DFT results

Formula & Symmetry & System & Theory & Remark & Result \\
\hline
intermetallic SrLa$_2$Bi$_9$ & P4/mmm & neutral V$_\text{Bi}$ center (site 3 of 4), simulation box of 24 atoms & r²SCAN+SOC & - & density of states within about 0.4 eV of the Fermi level 0.604 states/eV per atom \\
intermetallic La$_2$CoZnBi & P4/mmm & - & r2SCAN & - & density of states within about 0.4 eV of the Fermi level 0.382 states/eV per atom \\
intermetallic ScZrIrAg & F-43m & neutral V$_\text{Ag}$ center, simulation box of 32 atoms & MS-PBEl & - & density of states within about 0.4 eV of the Fermi level 0.717 states/eV per atom \\
ordered MnCo$_2$Ga$_{0.75}$Al$_{0.25}$ & R-3m & Tl$_\text{Ga}$ center (site 2 of 2), substituted fraction x = 1/9 & PBEsol & - & density of states within about 0.4 eV of the Fermi level 0.703 states/eV per atom; spin polarisation near the Fermi level 57.87 %; net spin moment of the cell 48.85 μB; largest spin moment on one atom 2.681 μB \\
hexagonal Laves phase TaV$_2$ & - & neutral v$_\text{V}$ center (6-fold site), simulation box of 36 atoms & r2SCAN & - & density of states within about 0.4 eV of the Fermi level 1.004 states/eV per atom \\
As$_2$In$_6$N$_3$P & P3m1 & Mg$_\text{In}$ center (site 1 of 6), substituted fraction x = 1/18 & LDA & - & density of states within about 0.4 eV of the Fermi level 0.161 states/eV per atom \\
MoFe2Al & Fm-3m & Cr substituting for Mo, 1 in 8 & PBEsol & not the ground state & density of states within about 0.4 eV of the Fermi level 0.920 states/eV per atom; spin polarisation near the Fermi level 48.67 %; net spin moment of the cell 6.409 μB; largest spin moment on one atom 1.591 μB \\
hafnium molybdenum nitride HfMoN & P4/nmm & - & MS0 & - & density of states within about 0.4 eV of the Fermi level 0.384 states/eV per atom \\
magnesium titanium hydride Mg$_7$TiH$_{16}$ & Fm-3m & neutral Ti$_\text{i}$ center, simulation box of 24 atoms & HSE06 & - & density of states within about 0.4 eV of the Fermi level 0.070 states/eV per atom; net spin moment of the cell 1.991 μB; largest spin moment on one atom 0.631 μB \\
tin zirconium niobium sulfide SnZrNb$_2$S$_8$ & P3m1 & Pb$_\text{Sn}$ center, substituted fraction x = 1/4 & HSE06+D3(BJ) & - & density of states within about 0.4 eV of the Fermi level 0.294 states/eV per atom \\
Sc2Rh5CuB2 & P4/mbm, tetragonal & neutral Sc antisite on the Rh site (Sc_Rh) (4-fold site), 40 atoms per supercell & r²SCAN+SOC & - & density of states within about 0.4 eV of the Fermi level 0.441 states/eV per atom \\
Sc$_3$Se$_2$Si & C2/c & neutral H$_\text{i}$ center, simulation box of 36 atoms & HSEsol & - & density of states within about 0.4 eV of the Fermi level 0.264 states/eV per atom \\
D022 NbPd3 & I4/mmm & Cr substituting for Pd (site 2 of 2), 1 in 27 & rMS-RPBEl & - & density of states within about 0.4 eV of the Fermi level 0.512 states/eV per atom; spin polarisation near the Fermi level -5.81 %; net spin moment of the cell 4.066 μB; largest spin moment on one atom 3.406 μB \\
intermetallic Ga$_2$Al & P4/mmm & neutral V$_\text{Ga}$ center, simulation box of 54 atoms & PBEsol & - & density of states within about 0.4 eV of the Fermi level 0.406 states/eV per atom \\
hafnium silicide HfSi$_2$ & C2/c & Nb$_\text{Hf}$ center, substituted fraction x = 1/10 & HSE06 & - & density of states within about 0.4 eV of the Fermi level 0.242 states/eV per atom \\
YAgAl & P31m & - & r2SCAN & - & density of states within about 0.4 eV of the Fermi level 0.535 states/eV per atom \\